First-principles data

crystal, symmetry, case, functional, remark, result, observed
Si3TiO8, P-43m, -, PBE, -, computed minimum direct band gap 2.801 eV, -
Sr2TiHfO6, P4/mmm, -, PBE, doubtful, direction-averaged hole mass mh (harmonic mean) 1.374 m₀, -
MgZnO2, Pmn21, under biaxial strain of +1.6% in the (001) plane, rigid-ion Morse (force field), -, total energy per atom referenced to zero strain 2.319 meV atom⁻¹; mean in-plane stress σ∥ (positive = tensile) 1.731 GPa, -
MoNi2Sn, Fm-3m, under biaxial strain of +1% in the (001) plane, PBE, -, density of states within about 0.2 eV of the Fermi energy 0.999 states/eV per atom; mean Fermi velocity ⟨vF⟩ 2.331 10⁵ m/s; spin polarisation of the electronic states near the Fermi level 36.26 %; largest local magnetic moment (spin contribution) 0.838 μB, -
ZrNbN2, P-6m2, +1.5% uniaxial strain along [11-20], PET-OMat-S (machine-learned potential), -, volume 11.5 A^3/atom, -
HfMoSe2Te2, -, free-standing 2D crystal, PBE, doubtful, vacuum work function 4.50 eV, -
cuprite Cu2O, -, "+4.5% [110] uniaxial strain, lateral dimensions fixed", PBEsol, -, computed minimum direct band gap 0.404 eV, "unstrained Cu2O (cubic, Pn-3m): band gap 2.17 eV (298 K)"
TaW3S7Se, P3m1, +4.5% shear strain between [1-100] and [0001], PBE+D3(BJ), -, average nearest-neighbor distance 2.431 angstrom; minimum distance from Ta to its nearest neighbors 2.444 angstrom; maximum first-shell bond length around tantalum 2.450 angstrom, -
Sr4CuCoN4, C2/m, +0.5% biaxial strain in the (001) plane, PET-MAD-S 1.6 (machine-learned potential), -, volume 18.5 A^3/atom, -
Ga2AlAs3, Cm, -, PBE0@PBE, -, computed Eg 1.98 eV, -
Mg3SeTe2, P3m1, under biaxial strain of +1% in the (0001) plane, HSE06@PBE, -, computed Eg 2.69 eV, -
HfSn2, P6222, +1.2% biaxial strain in the (0001) plane, r2SCAN, doubtful, total energy per atom referenced to zero strain 4.368 meV atom⁻¹, -
MgO, F-43m, on the lattice of ZnO, WC, -, shear modulus (VRH average) 40.55 GPa; modulus of elasticity (Hill average) 110.3 GPa; C11 150.9 GPa; C12 122.2 GPa; C44 78.70 GPa, "unstrained MgO (cubic, Fm-3m): shear modulus 130.3 GPa, Young's modulus 300 GPa (polycrystal, 293 K)"
InGaO3, R32, "ε_biax = +2.4% in the (0001) plane, all other strains zero", PBE, -, computed Eg 0.99 eV, "unstrained InGaO3 (β-Ga2O3 type, C2/m): band gap 3.3 eV (approximate)"
MoOS, Cmmm, -, PBE, -, density of states within about 0.2 eV of the Fermi energy 0.490 states/eV per atom, -
Mo4AlC3, P63/mmc, "ε_[11-20] = +1.5%, uniaxial", r2SCAN, -, volume 12.2 A^3/atom, -
SnGeS2, -, free-standing 2D crystal, PBE0@PBE, -, computed minimum direct band gap 2.571 eV, -
Ba2SnZrO6, P4/mmm, -, PBEsol, -, volume 14.3 A^3/atom, -
TaNbO5, Pmc21, under biaxial strain of -0.75% in the (001) plane, PBEsol, -, volume 17.0 A^3/atom, -
AlBNAs, P3m1, -, PW91, -, density of states within about 0.2 eV of the Fermi energy 0.118 states/eV per atom, -
KYCoO3, Imm2, -, MACE-MPA-0 (machine-learned potential), -, volume 14.0 A^3/atom, -
IrCu3, Fm-3m, -, r2SCAN, without LO-TO splitting, highest optical phonon frequency at Γ 222 cm⁻¹, -
NaLiS2, P63/mmc, under biaxial strain of -3% in the (0001) plane, GW (G₀W₀@PBE), -, computed Eg 2.18 eV, -
3C-SiC, F-43m, -, PBE, doubtful: it includes the strain energy of another functional's geometry, total energy with respect to the P3m1 structure 0.21 meV atom⁻¹, -
NbH, I4/mmm, under biaxial strain of -0.75% in the (001) plane, rSCAN, -, density of states within about 0.2 eV of the Fermi energy 0.453 states/eV per atom; mean Fermi velocity ⟨vF⟩ 5.241 10⁵ m/s, -
WS3, P-421m, at 1 GPa, PBE+D3(BJ), -, direction-averaged hole mass mh (harmonic mean) 0.769 m₀, -
MnP-type NiGe, -, -, PBEsol, -, formation enthalpy -0.37 eV per atom, -
SnZnS2, P-6m2, -, HSE06@PBE, -, computed minimum direct band gap 2.215 eV, -
Mg2BVO6, R3, -4.5% uniaxial strain along [11-20], PBEsol, doubtful, direction-averaged hole mass mh (harmonic mean) 2.025 m₀, -
perovskite KMgF3, Pm-3m, +2% biaxial strain in the (001) plane, PBEsol, -, density 3.068 g/cm³; average nearest-neighbor distance 2.168 angstrom; minimum distance from Mg to its nearest neighbors 1.972 angstrom; maximum first-shell bond length around magnesium 2.033 angstrom; (001) out-of-plane strain -1.065 %, unstrained KMgF3 (Pm-3m): density 3.2 g/cm³
delafossite CuRhO2, R-3m, +1.5% biaxial strain in the (0001) plane, SevenNet-0 (machine-learned potential), -, total energy per atom referenced to zero strain 3.196 meV atom⁻¹; mean in-plane stress σ∥ (positive = tensile) 2.700 GPa, -
CeYCo6B4, P6/mmm, under biaxial strain of -1.5% in the (0001) plane, PBEsol, -, volume 10.4 A^3/atom, -